Relaxed structures from a DFT study of Sb on S's site in free-standing monolayer GaS

They can include metastable forms and reference structures, such as a clean host or a free molecule. Learned potentials proposed many of the starting structures, and made any amorphous part.

A slab (Ga72S71Sb, charge +2, net moment 1 μB), relaxed in r2SCAN+rVV10:
144
Lattice="21.4627 0 0 -10.7314 18.5873 0 0 0 21" pbc="T T F"
S 1.851 5.319 7.83
S 0.052 2.231 7.862
S 3.674 2.006 7.996
S -1.82 5.295 7.99
S 0.005 8.344 8.022
S 3.617 8.332 8.048
S 14.296 2.05 8.119
S 7.199 2.05 8.088
S 10.745 2.056 8.118
S 5.399 5.17 8.063
S 8.961 5.162 8.092
S 12.515 5.158 8.108
S 16.072 5.162 8.088
S -3.606 8.319 8.051
S 7.176 8.282 8.094
S 10.736 8.27 8.118
S 14.296 8.277 8.109
S -5.387 11.396 8.131
S -1.797 11.4 8.102
S 1.806 11.409 8.098
S 5.394 11.405 8.127
S -3.594 14.477 8.15
S 0.007 14.479 8.134
S -1.782 17.551 8.134
S 17.828 2.003 8.183
S 8.959 11.381 8.159
S 12.509 11.38 8.161
S -7.195 14.499 8.224
S 3.606 14.483 8.162
S 7.204 14.508 8.249
S -5.379 17.553 8.192
S 1.808 17.556 8.153
S 5.403 17.56 8.237
S 10.731 14.486 8.273
S -8.973 17.588 8.289
S 8.994 17.596 8.318
Ga -1.811 3.201 8.832
Ga 1.96 3.278 8.854
Ga 0.071 6.266 9.006
Ga 0.026 0.256 9.07
Ga 5.42 3.1 9.125
Ga 3.61 6.258 9.074
Ga 17.827 6.276 9.117
Ga -1.799 9.328 9.136
Ga 1.812 9.336 9.13
Ga 7.18 0.01 9.208
Ga 10.736 0 9.209
Ga 14.297 0.01 9.245
Ga 8.964 3.104 9.179
Ga 12.509 3.101 9.196
Ga 16.021 3.128 9.2
Ga 7.183 6.211 9.154
Ga 10.731 6.2 9.184
Ga 14.28 6.213 9.176
Ga 5.397 9.324 9.17
Ga 8.952 9.293 9.202
Ga 12.512 9.295 9.207
Ga 16.077 9.322 9.179
Ga -3.583 12.407 9.207
Ga 0.004 12.409 9.188
Ga 3.592 12.406 9.21
Ga 7.172 12.388 9.245
Ga 14.296 12.393 9.241
Ga -1.786 15.493 9.217
Ga 1.793 15.492 9.227
Ga 3.599 0.031 9.252
Ga 10.733 12.37 9.274
Ga -5.36 15.486 9.263
Ga 5.365 15.48 9.29
Ga 7.162 18.552 9.347
Ga 8.972 15.489 9.379
Ga 12.507 15.487 9.358
Ga 2.106 3.249 11.281
Sb 0.051 1.575 11.41
Ga 19.423 3.146 11.388
Ga 0.052 6.194 11.441
Ga 3.585 6.21 11.526
Ga 7.18 0.003 11.646
Ga 5.438 3.098 11.572
Ga 8.957 3.103 11.619
Ga 12.497 3.1 11.638
Ga 15.988 3.116 11.637
Ga 7.17 6.198 11.591
Ga 10.726 6.19 11.624
Ga 14.283 6.203 11.616
Ga 17.836 6.237 11.555
Ga -1.79 9.284 11.574
Ga 1.794 9.286 11.568
Ga 5.367 9.27 11.609
Ga 8.942 9.261 11.643
Ga 12.517 9.266 11.647
Ga 16.099 9.278 11.621
Ga -3.568 12.376 11.646
Ga 0 12.38 11.625
Ga -0.007 18.582 11.649
Ga 3.605 0.014 11.705
Ga 14.271 0 11.683
Ga 7.132 12.31 11.679
Ga 10.73 12.309 11.713
Ga 14.327 12.327 11.677
Ga 3.569 12.366 11.65
Ga 5.333 15.446 11.723
Ga -5.345 15.461 11.697
Ga -1.785 15.478 11.656
Ga 1.778 15.473 11.666
Ga 8.911 15.339 11.818
Ga 12.545 15.349 11.794
Ga 7.122 18.537 11.794
S -1.762 5.117 12.468
S 1.773 5.115 12.568
S 5.35 5.164 12.62
S 0.002 8.197 12.598
S 3.561 8.228 12.65
S 3.584 2.128 12.652
S 7.169 2.074 12.706
S 10.723 2.065 12.715
S 17.86 2.106 12.672
S 8.935 5.161 12.693
S 12.517 5.162 12.705
S 16.102 5.178 12.678
S -3.558 8.242 12.68
S 7.142 8.235 12.698
S 10.731 8.237 12.718
S 14.319 8.245 12.707
S -5.338 11.314 12.729
S -1.777 11.32 12.691
S 1.775 11.318 12.693
S 5.335 11.301 12.732
S -3.557 14.433 12.749
S -0.006 14.432 12.727
S -1.788 17.547 12.732
S 1.768 17.543 12.744
S -5.347 17.558 12.746
S 14.273 2.07 12.757
S 8.928 11.302 12.765
S 12.536 11.308 12.763
S 7.091 14.347 12.808
S -7.098 14.368 12.798
S 3.544 14.419 12.763
S 5.312 17.535 12.8
S 10.735 14.363 12.86
Ga 10.684 18.152 12.866
S -8.731 17.345 13.065
S 8.683 17.294 13.17

A slab (Ga72S71Sb, net moment 1 μB), relaxed in r2SCAN+rVV10:
144
Lattice="21.4627 0 0 -10.7314 18.5873 0 0 0 21" pbc="T T F"
S 10.732 2.061 8.033
S 14.311 2.062 8.048
S 8.942 5.162 8.031
S 12.522 5.162 8.031
S -3.573 8.262 8.049
S 3.575 8.262 8.049
S 7.153 8.26 8.031
S 10.732 8.261 8.022
S 14.311 8.261 8.031
S -5.361 11.361 8.033
S 5.363 11.361 8.032
S 8.943 11.361 8.031
S 12.521 11.361 8.031
S -7.151 14.459 8.049
S 0.001 14.457 8.046
S 7.153 14.46 8.048
S 3.57 2.066 8.131
S 7.154 2.062 8.05
S 17.897 2.068 8.135
S -1.784 5.154 8.135
S 1.786 5.155 8.13
S 5.362 5.16 8.06
S 16.102 5.161 8.058
S 0.001 8.246 8.085
S -1.786 11.355 8.051
S 1.787 11.355 8.051
S -3.579 14.461 8.052
S 3.58 14.461 8.051
S 10.733 14.462 8.058
S -8.948 17.562 8.133
S -5.378 17.563 8.086
S -1.792 17.555 8.051
S 1.794 17.555 8.051
S 5.38 17.563 8.084
S 8.951 17.562 8.132
S 0.003 2.065 8.307
Ga 7.158 0.004 9.137
Ga 10.732 0.002 9.118
Ga 14.307 0.004 9.136
Ga 8.949 3.099 9.11
Ga 12.516 3.099 9.109
Ga 16.074 3.105 9.149
Ga 3.594 6.212 9.15
Ga 7.16 6.199 9.113
Ga 10.732 6.198 9.1
Ga 14.305 6.199 9.112
Ga -5.368 9.298 9.109
Ga -1.792 9.294 9.137
Ga 1.794 9.295 9.137
Ga 5.37 9.298 9.109
Ga 8.945 9.293 9.1
Ga 12.519 9.293 9.1
Ga -7.151 12.387 9.11
Ga -3.577 12.391 9.118
Ga 0.001 12.393 9.123
Ga 3.579 12.391 9.117
Ga 7.153 12.387 9.109
Ga 10.732 12.386 9.113
Ga -5.367 15.485 9.138
Ga -1.787 15.489 9.123
Ga 1.788 15.489 9.122
Ga 5.368 15.486 9.136
Ga 8.938 15.466 9.148
Ga 12.527 15.466 9.15
Ga 3.581 -0.001 9.198
Ga 5.389 3.104 9.151
Ga 0.002 6.2 9.196
Ga 17.869 6.212 9.15
Ga 7.152 18.585 9.196
Ga 1.838 3.126 9.268
Ga 19.632 3.123 9.272
Ga 10.733 18.534 9.271
Ga 8.964 3.101 11.547
Ga 12.499 3.101 11.546
Ga 10.732 6.201 11.537
Ga 5.379 9.31 11.546
Ga 8.948 9.291 11.537
Ga 12.516 9.291 11.537
Ga 16.085 9.311 11.546
Ga 7.147 12.372 11.546
Ga 14.317 12.372 11.547
Ga 7.17 0.001 11.575
Ga 10.732 0 11.556
Ga 14.294 0.002 11.574
Ga 5.438 3.106 11.584
Ga 16.022 3.107 11.582
Ga 0.002 6.214 11.631
Ga 7.17 6.205 11.55
Ga 14.294 6.205 11.55
Ga 3.62 6.254 11.582
Ga 17.84 6.256 11.582
Ga -1.796 9.306 11.575
Ga 1.798 9.307 11.575
Ga -3.577 12.392 11.556
Ga 0.001 12.397 11.559
Ga 3.578 12.392 11.555
Ga 10.732 12.374 11.55
Ga 8.914 15.421 11.581
Ga 12.55 15.421 11.582
Ga -5.358 15.476 11.575
Ga -1.783 15.487 11.56
Ga 1.785 15.487 11.559
Ga 5.36 15.476 11.574
Ga -7.137 18.58 11.633
Ga 7.14 18.577 11.631
Ga 1.931 3.18 11.727
Ga 19.53 3.182 11.734
Ga 10.732 18.422 11.731
S 10.732 2.065 12.63
S 5.397 5.182 12.645
S 8.955 5.168 12.62
S 12.509 5.168 12.619
S 16.066 5.181 12.647
S 7.164 8.269 12.619
S 10.732 8.261 12.615
S 14.299 8.269 12.619
S 8.941 11.347 12.619
S 12.523 11.347 12.619
S -5.365 11.359 12.63
S -1.788 11.373 12.637
S 1.79 11.373 12.637
S 5.366 11.359 12.629
S -3.565 14.45 12.638
S 10.732 14.421 12.646
S 0.001 14.457 12.636
S 3.567 14.45 12.636
S -1.776 17.549 12.638
S 1.778 17.549 12.637
S 3.716 2.064 12.707
S 7.213 2.065 12.653
S 14.25 2.065 12.652
S 17.744 2.064 12.704
S -1.857 5.287 12.705
S 1.858 5.284 12.706
S -3.606 8.313 12.652
S 0.001 8.298 12.661
S 3.607 8.312 12.651
S -7.124 14.406 12.653
S 7.125 14.406 12.651
S -8.87 17.434 12.706
S 8.872 17.433 12.706
S -5.333 17.536 12.661
S 5.334 17.537 12.659
Sb 0.001 2.066 12.978

A slab (Ga72S71Sb, net moment 1 μB), relaxed in r2SCAN+rVV10:
144
Lattice="21.4627 0 0 -10.7314 18.5873 0 0 0 21" pbc="T T F"
S 0.035 2.048 7.914
S 3.565 2.078 7.926
S 7.154 2.067 7.881
S 10.735 2.065 7.876
S 14.314 2.062 7.877
S 17.896 2.053 7.901
S -1.773 5.16 7.903
S 1.796 5.163 7.894
S 5.374 5.164 7.867
S 8.951 5.161 7.871
S 12.529 5.159 7.875
S 16.108 5.158 7.887
S -3.571 8.257 7.879
S 0.001 8.266 7.875
S 3.579 8.272 7.858
S 7.16 8.261 7.862
S 10.74 8.257 7.868
S 14.317 8.256 7.875
S -5.364 11.357 7.877
S -1.792 11.362 7.875
S 1.784 11.364 7.87
S 5.363 11.362 7.855
S 8.947 11.356 7.862
S 12.526 11.354 7.872
S -7.157 14.458 7.883
S -3.585 14.463 7.881
S -0.008 14.461 7.873
S 3.571 14.458 7.87
S 7.146 14.451 7.859
S 10.735 14.451 7.87
S -8.959 17.562 7.928
S -5.378 17.562 7.89
S -1.797 17.559 7.881
S 1.783 17.556 7.875
S 5.361 17.551 7.876
S 8.945 17.55 7.894
Ga -1.755 3.078 8.932
Ga 8.945 3.099 8.95
Ga 3.593 6.21 8.939
Ga 7.162 6.198 8.942
Ga 10.738 6.194 8.946
Ga 1.794 9.299 8.944
Ga 5.371 9.299 8.932
Ga 8.949 9.291 8.938
Ga 12.525 9.29 8.946
Ga -0.003 12.396 8.947
Ga 3.577 12.391 8.94
Ga 7.153 12.386 8.932
Ga 10.733 12.386 8.943
Ga 1.783 15.49 8.947
Ga 5.363 15.483 8.945
Ga 8.938 15.471 8.94
Ga 3.572 0.005 8.981
Ga 7.147 0.005 8.96
Ga 10.727 0.001 8.951
Ga 1.792 3.12 9.033
Ga 5.372 3.108 8.96
Ga 12.524 3.095 8.95
Ga 16.099 3.091 8.955
Ga -3.569 6.196 8.956
Ga 0.02 6.209 8.962
Ga 14.314 6.194 8.952
Ga -5.361 9.292 8.951
Ga -1.786 9.299 8.951
Ga -7.154 12.39 8.951
Ga -3.58 12.396 8.951
Ga -5.373 15.495 8.961
Ga -1.795 15.493 8.953
Ga 12.515 15.482 8.962
Ga 3.573 18.583 8.951
Ga 7.151 18.565 8.963
Ga 10.713 18.579 9.027
Ga 3.562 0.011 11.412
Ga 7.145 0.007 11.399
Ga 10.724 0 11.389
Ga -1.781 3.085 11.369
Ga 5.385 3.116 11.395
Ga 8.949 3.1 11.388
Ga 12.521 3.096 11.388
Ga 16.084 3.093 11.392
Ga -3.578 6.205 11.394
Ga 0.026 6.222 11.397
Ga 3.616 6.248 11.371
Ga 7.167 6.202 11.379
Ga 10.739 6.195 11.383
Ga 14.312 6.195 11.389
Ga -5.363 9.293 11.389
Ga -1.787 9.305 11.388
Ga 1.797 9.306 11.384
Ga 5.378 9.309 11.369
Ga 8.95 9.291 11.375
Ga 12.525 9.289 11.383
Ga -7.153 12.387 11.389
Ga -3.581 12.398 11.389
Ga -0.004 12.398 11.384
Ga 3.577 12.392 11.378
Ga 7.147 12.375 11.369
Ga 10.733 12.379 11.38
Ga 8.916 15.433 11.372
Ga -5.375 15.496 11.399
Ga -1.796 15.493 11.39
Ga 1.78 15.489 11.384
Ga 5.358 15.476 11.384
Ga 12.512 15.469 11.397
Ga 3.566 18.581 11.388
Ga 7.14 18.552 11.398
Ga 21.37 0.001 11.475
Ga 1.749 3.173 11.482
S 17.889 2.052 12.449
S -1.772 5.158 12.448
S 7.161 8.268 12.448
S 8.941 11.351 12.449
S 3.601 2.086 12.466
S 7.168 2.073 12.472
S 10.735 2.066 12.463
S 14.304 2.058 12.47
S 5.382 5.185 12.46
S 8.952 5.167 12.458
S 12.526 5.161 12.462
S 16.104 5.158 12.464
S 1.848 5.275 12.476
S -3.572 8.266 12.47
S 0.001 8.286 12.466
S 3.6 8.302 12.457
S 10.736 8.259 12.456
S 14.313 8.258 12.462
S -5.364 11.356 12.464
S -1.792 11.368 12.462
S 1.787 11.369 12.455
S 5.365 11.36 12.453
S 12.521 11.35 12.459
S -7.155 14.445 12.473
S 7.13 14.418 12.458
S 10.72 14.435 12.461
S -3.583 14.461 12.465
S -0.007 14.46 12.461
S 3.567 14.453 12.456
S -8.953 17.535 12.464
S 5.342 17.54 12.467
S 8.874 17.451 12.477
S -5.373 17.56 12.477
S -1.795 17.557 12.465
S 1.778 17.552 12.462
Sb 0.049 2.041 13.145

A slab (Ga72S71Sb, charge +1), relaxed in r2SCAN+rVV10:
144
Lattice="21.4627 0 0 -10.7314 18.5873 0 0 0 21" pbc="T T F"
S -1.832 5.304 7.886
S 1.834 5.304 7.888
S 3.654 2.006 8.043
S 17.811 2.005 8.043
S 0.001 2.248 8.006
S 14.281 2.05 8.115
S 7.183 2.05 8.116
S 10.732 2.055 8.122
S 5.385 5.167 8.091
S 8.953 5.164 8.105
S 12.511 5.164 8.104
S 16.079 5.167 8.09
S -3.609 8.328 8.069
S 0.001 8.33 8.06
S 3.611 8.328 8.071
S 7.171 8.285 8.114
S 10.732 8.278 8.131
S 14.293 8.285 8.112
S -5.391 11.408 8.15
S -1.799 11.406 8.121
S 1.802 11.407 8.122
S 5.393 11.409 8.152
S 8.958 11.392 8.186
S 12.506 11.392 8.185
S -3.602 14.484 8.182
S 0.001 14.479 8.157
S 3.604 14.483 8.183
S -5.397 17.559 8.235
S -1.794 17.552 8.158
S 1.796 17.552 8.159
S 5.399 17.559 8.235
S -7.204 14.517 8.262
S 7.206 14.517 8.265
S 10.732 14.504 8.306
S -9.016 17.629 8.41
S 9.018 17.629 8.409
Ga 1.928 3.266 8.937
Ga 19.537 3.266 8.936
Ga 0.001 6.222 9.025
Ga -3.586 6.251 9.104
Ga 3.588 6.251 9.106
Ga 7.168 0.012 9.238
Ga 10.732 0.003 9.219
Ga 14.297 0.012 9.238
Ga 5.397 3.097 9.159
Ga 8.956 3.103 9.191
Ga 12.508 3.103 9.19
Ga 16.067 3.097 9.158
Ga 7.171 6.209 9.17
Ga 10.732 6.201 9.187
Ga 14.293 6.209 9.169
Ga -1.803 9.327 9.153
Ga 1.805 9.327 9.154
Ga 5.388 9.323 9.19
Ga 8.949 9.299 9.218
Ga 12.515 9.299 9.217
Ga 16.077 9.323 9.188
Ga -3.584 12.407 9.23
Ga 0.001 12.408 9.21
Ga 3.586 12.408 9.231
Ga -1.79 15.495 9.242
Ga 1.791 15.495 9.243
Ga 3.588 0.046 9.316
Ga 17.877 0.045 9.316
Ga 0.001 0.325 9.278
Ga 7.169 12.404 9.267
Ga 10.732 12.389 9.3
Ga 14.296 12.404 9.265
Ga -5.367 15.495 9.301
Ga 5.369 15.495 9.303
Ga 8.966 15.509 9.409
Ga 12.499 15.508 9.409
Ga 2.094 3.208 11.357
Ga 19.37 3.21 11.355
Ga 0.001 6.153 11.474
Sb 0 1.675 11.615
Ga 5.435 3.094 11.606
Ga 8.962 3.102 11.629
Ga 12.502 3.103 11.628
Ga 16.028 3.094 11.605
Ga -3.568 6.205 11.551
Ga 3.57 6.206 11.553
Ga 7.165 6.197 11.606
Ga 10.732 6.189 11.626
Ga 14.299 6.197 11.605
Ga -1.79 9.281 11.588
Ga 1.792 9.281 11.589
Ga 5.361 9.272 11.627
Ga 16.103 9.271 11.625
Ga 0.001 12.378 11.647
Ga 7.184 0.003 11.676
Ga 10.732 -0.001 11.659
Ga 14.28 0.004 11.676
Ga 8.941 9.265 11.657
Ga 12.523 9.265 11.656
Ga 7.13 12.324 11.701
Ga 10.732 12.319 11.739
Ga 14.335 12.325 11.699
Ga -3.565 12.371 11.669
Ga 3.567 12.371 11.67
Ga -5.343 15.462 11.735
Ga -1.78 15.479 11.68
Ga 1.782 15.479 11.681
Ga 5.344 15.463 11.736
Ga 3.616 0.02 11.767
Ga 17.849 0.02 11.767
Ga 8.913 15.343 11.839
Ga 12.552 15.342 11.838
S -1.77 5.128 12.591
S 1.772 5.128 12.591
S 5.353 5.169 12.643
S 16.111 5.169 12.641
S 0.001 8.193 12.602
S 3.622 2.129 12.72
S 7.186 2.078 12.727
S 10.732 2.07 12.72
S 14.278 2.078 12.727
S 17.843 2.13 12.718
S 8.94 5.164 12.699
S 12.524 5.164 12.698
S -3.561 8.233 12.672
S 3.563 8.233 12.674
S 7.143 8.238 12.711
S 10.732 8.237 12.724
S 14.321 8.238 12.709
S -5.333 11.305 12.747
S -1.774 11.319 12.713
S 1.776 11.319 12.714
S 5.335 11.305 12.749
S 0 14.434 12.746
S 8.926 11.304 12.78
S 12.539 11.305 12.779
S -7.086 14.353 12.834
S -3.549 14.428 12.774
S 3.55 14.428 12.776
S 7.088 14.353 12.835
S -1.775 17.549 12.751
S 1.777 17.549 12.751
S -5.324 17.552 12.792
S 5.326 17.553 12.793
S 10.732 14.361 12.898
Ga 10.732 18.171 12.903
S -8.702 17.32 13.113
S 8.703 17.32 13.114

A slab (Ga72S71Sb, charge +1), relaxed in r2SCAN+rVV10:
144
Lattice="21.4627 0 0 -10.7314 18.5873 0 0 0 21" pbc="T T F"
S 7.16 2.061 8.188
S 10.733 2.06 8.176
S 14.306 2.061 8.188
S 5.369 5.164 8.193
S 8.945 5.162 8.172
S 12.52 5.162 8.173
S 16.095 5.165 8.192
S -3.574 8.266 8.188
S 0.001 8.253 8.223
S 3.577 8.267 8.189
S 7.155 8.262 8.172
S 10.732 8.261 8.161
S 14.31 8.262 8.173
S -5.36 11.361 8.176
S -1.785 11.355 8.197
S 1.788 11.356 8.196
S 5.363 11.362 8.175
S 8.943 11.359 8.173
S 12.522 11.359 8.172
S -7.147 14.455 8.188
S -3.578 14.46 8.197
S 0.001 14.457 8.189
S 3.581 14.46 8.197
S 7.15 14.456 8.189
S 10.733 14.453 8.193
S -5.371 17.559 8.222
S -1.791 17.554 8.196
S 1.794 17.555 8.198
S 5.375 17.559 8.223
S 3.588 2.063 8.285
S 17.882 2.066 8.307
S -1.79 5.168 8.304
S 1.793 5.171 8.287
S -8.937 17.549 8.295
S 8.941 17.549 8.298
S 0.005 2.065 8.461
Ga 10.732 6.201 9.243
Ga 8.948 9.291 9.243
Ga 12.516 9.291 9.243
Ga 7.166 0.003 9.28
Ga 10.733 0.002 9.264
Ga 14.3 0.004 9.282
Ga 5.42 3.12 9.293
Ga 8.955 3.102 9.252
Ga 12.51 3.101 9.252
Ga 16.04 3.124 9.297
Ga 0.006 6.228 9.341
Ga 3.624 6.231 9.293
Ga 7.17 6.204 9.254
Ga 14.294 6.205 9.255
Ga 17.836 6.233 9.296
Ga -1.796 9.3 9.281
Ga 1.798 9.301 9.281
Ga 5.376 9.301 9.252
Ga 16.089 9.301 9.252
Ga -3.578 12.391 9.264
Ga 0.001 12.395 9.269
Ga 3.58 12.39 9.264
Ga 7.153 12.38 9.252
Ga 10.732 12.374 9.255
Ga 14.312 12.38 9.252
Ga 8.937 15.429 9.295
Ga 12.529 15.43 9.294
Ga -5.363 15.479 9.281
Ga -1.784 15.488 9.268
Ga 1.787 15.487 9.269
Ga 5.365 15.479 9.282
Ga -7.124 18.574 9.339
Ga 7.128 18.568 9.344
Ga 1.856 3.134 9.359
Ga 19.625 3.129 9.37
Ga 10.735 18.52 9.366
Ga 7.177 0.001 11.72
Ga 10.732 0.001 11.702
Ga 14.288 0.001 11.722
Ga 5.476 3.122 11.723
Ga 8.971 3.104 11.691
Ga 12.492 3.104 11.691
Ga 15.981 3.126 11.726
Ga 7.182 6.211 11.694
Ga 10.731 6.205 11.681
Ga 14.282 6.212 11.695
Ga 3.654 6.278 11.724
Ga 17.804 6.282 11.725
Ga -1.799 9.312 11.721
Ga 1.801 9.312 11.721
Ga 5.386 9.314 11.691
Ga 8.951 9.289 11.681
Ga 12.513 9.289 11.681
Ga 16.079 9.315 11.691
Ga -3.577 12.391 11.702
Ga 0.001 12.399 11.706
Ga 3.579 12.391 11.702
Ga 7.146 12.364 11.691
Ga 10.732 12.361 11.694
Ga 14.318 12.364 11.691
Ga 8.911 15.378 11.725
Ga 12.555 15.378 11.724
Ga -5.355 15.47 11.72
Ga -1.781 15.486 11.705
Ga 1.783 15.485 11.706
Ga 5.357 15.47 11.721
Ga 2.02 3.23 11.845
Ga 0.006 6.239 11.772
Ga -7.115 18.568 11.77
Ga 7.117 18.563 11.774
Ga 19.448 3.23 11.866
Ga 10.733 18.323 11.857
Sb 0.005 2.066 12.839
S 3.733 2.068 12.832
S 7.22 2.064 12.801
S 10.731 2.065 12.777
S 14.241 2.064 12.805
S 17.726 2.067 12.828
S 5.407 5.186 12.796
S 8.958 5.168 12.765
S 12.506 5.168 12.765
S 16.056 5.188 12.802
S -1.869 5.302 12.827
S 1.87 5.295 12.832
S -3.609 8.32 12.804
S 0.001 8.301 12.813
S 3.61 8.318 12.801
S 7.167 8.27 12.765
S 10.732 8.261 12.762
S 14.297 8.272 12.765
S 8.941 11.344 12.765
S 12.524 11.344 12.765
S -5.365 11.359 12.777
S -1.788 11.372 12.784
S 1.79 11.373 12.784
S 5.366 11.358 12.777
S -7.119 14.4 12.803
S 3.566 14.45 12.784
S 7.121 14.399 12.803
S 10.733 14.409 12.799
S -3.564 14.45 12.784
S 0.001 14.457 12.786
S -8.863 17.416 12.829
S 8.868 17.416 12.831
S -5.33 17.535 12.811
S -1.776 17.548 12.784
S 1.778 17.548 12.784
S 5.331 17.534 12.815

A slab (Ga72S71Sb, charge +1, net moment 2 μB), relaxed in r2SCAN+rVV10:
144
Lattice="21.4627 0 0 -10.7314 18.5873 0 0 0 21" pbc="T T F"
S 7.165 2.063 8.024
S 10.737 2.061 8.015
S 14.306 2.058 8.028
S 5.377 5.169 8.02
S 8.95 5.163 8.011
S 12.523 5.161 8.015
S -3.572 8.268 8.04
S 0.003 8.26 8.05
S 3.58 8.272 8.018
S 7.16 8.264 8.006
S 10.737 8.261 8.008
S 14.313 8.263 8.019
S -5.36 11.359 8.023
S -1.787 11.357 8.036
S 1.787 11.36 8.028
S 5.364 11.363 8.007
S 8.945 11.358 8.008
S 12.526 11.357 8.017
S -7.146 14.453 8.036
S -3.578 14.458 8.035
S -0.002 14.457 8.026
S 3.576 14.458 8.028
S 7.147 14.454 8.018
S 10.734 14.451 8.042
S -1.789 17.554 8.031
S 1.79 17.553 8.031
S 5.366 17.553 8.043
S 3.586 2.075 8.1
S 17.89 2.058 8.134
S 1.802 5.168 8.079
S 16.098 5.164 8.066
S -8.946 17.557 8.143
S -5.367 17.557 8.053
S 8.943 17.552 8.098
S 0.033 2.067 8.207
S -1.778 5.161 8.159
Ga 7.167 0.005 9.114
Ga 10.731 0.002 9.102
Ga 5.412 3.12 9.115
Ga 8.957 3.103 9.091
Ga 12.511 3.101 9.096
Ga 16.053 3.101 9.126
Ga 3.617 6.224 9.11
Ga 7.171 6.206 9.088
Ga 10.733 6.2 9.086
Ga 14.285 6.209 9.103
Ga 17.858 6.231 9.132
Ga -1.785 9.304 9.121
Ga 1.802 9.304 9.11
Ga 5.378 9.302 9.084
Ga 8.948 9.292 9.083
Ga 12.518 9.291 9.09
Ga 16.089 9.302 9.104
Ga -3.576 12.392 9.108
Ga 0.003 12.396 9.106
Ga 3.581 12.39 9.097
Ga 7.153 12.381 9.086
Ga 10.731 12.368 9.094
Ga 14.312 12.379 9.1
Ga 8.93 15.446 9.114
Ga 12.529 15.442 9.125
Ga -5.359 15.484 9.119
Ga -1.785 15.489 9.107
Ga 1.785 15.486 9.104
Ga 5.361 15.477 9.109
Ga 3.568 18.582 9.114
Ga 3.611 0.006 9.154
Ga 1.851 3.143 9.205
Ga 19.673 3.09 9.169
Ga 0.041 6.229 9.158
Ga 7.129 18.551 9.161
Ga 10.717 18.556 9.189
Ga 10.729 0.001 11.54
Ga 5.455 3.126 11.549
Ga 8.968 3.105 11.529
Ga 12.495 3.102 11.535
Ga 7.18 6.211 11.527
Ga 10.731 6.203 11.525
Ga 14.272 6.216 11.54
Ga 3.644 6.266 11.543
Ga 5.386 9.313 11.522
Ga 8.949 9.29 11.521
Ga 12.514 9.29 11.529
Ga 16.081 9.312 11.543
Ga -3.576 12.394 11.546
Ga 0.003 12.398 11.543
Ga 3.579 12.389 11.535
Ga 7.146 12.366 11.524
Ga 10.73 12.356 11.532
Ga 14.316 12.368 11.539
Ga 8.903 15.396 11.547
Ga -1.784 15.488 11.544
Ga 1.781 15.484 11.541
Ga 5.352 15.469 11.55
Ga 3.611 0.005 11.586
Ga 7.172 0.005 11.553
Ga 15.998 3.105 11.562
Ga 19.552 3.139 11.645
Ga 0.041 6.236 11.588
Ga 17.828 6.268 11.572
Ga -1.788 9.312 11.56
Ga 1.805 9.311 11.55
Ga 12.543 15.401 11.563
Ga -5.356 15.479 11.557
Ga 7.116 18.543 11.588
Ga 3.556 18.58 11.555
Ga 1.925 3.204 11.665
Ga 10.683 18.435 11.658
S 3.701 2.079 12.642
S 7.207 2.069 12.628
S 10.731 2.065 12.617
S 14.253 2.057 12.639
S 17.777 2.057 12.62
S -1.824 5.233 12.596
S 5.403 5.188 12.62
S 8.955 5.169 12.604
S 12.507 5.165 12.613
S 16.065 5.177 12.611
S -3.595 8.307 12.643
S 0.006 8.294 12.642
S 3.611 8.311 12.625
S 7.166 8.27 12.601
S 10.732 8.261 12.604
S 14.3 8.27 12.617
S 8.939 11.346 12.605
S 12.522 11.346 12.611
S -5.364 11.36 12.625
S -1.786 11.372 12.624
S 1.791 11.37 12.619
S 5.367 11.358 12.611
S -7.129 14.417 12.636
S 3.565 14.448 12.617
S 7.122 14.405 12.63
S 10.725 14.417 12.615
S -3.569 14.454 12.624
S -0.001 14.457 12.622
S -8.903 17.476 12.609
S -5.343 17.545 12.636
S 1.775 17.547 12.62
S 5.329 17.53 12.645
S -1.781 17.551 12.621
S 1.873 5.287 12.663
S 8.871 17.43 12.652
Sb 0.04 2.064 12.994
